Calculated properties

At the EAM (force field) level, PdFe [P-3m1, No. 164] shows a wavenumber of the lowest-lying optical phonon at the Brillouin zone centre (negative if imaginary) of 67.06 cm^-1.
According to PET-MAD-S 1.6 (machine-learned potential), fluorite-type CoSi2 (biaxially strained by +0.8% in the (110) plane) has a wavenumber of the lowest-lying optical phonon at the Brillouin zone centre (negative if imaginary) of 292.9 cm^-1.
According to MACE-MPA-0 (machine-learned potential), ordered Ga0.75Al0.25As [Cm, No. 8] (biaxially strained by +1% in the (001) plane) has a wavenumber of the lowest-lying optical phonon at the Brillouin zone centre (negative if imaginary) of 60.44 cm^-1.
At the PBEsol level, cubic NbC (biaxially strained by -0.8% in the (001) plane) shows a wavenumber of the lowest-lying optical phonon at the Brillouin zone centre (negative if imaginary) of 532.5 cm^-1.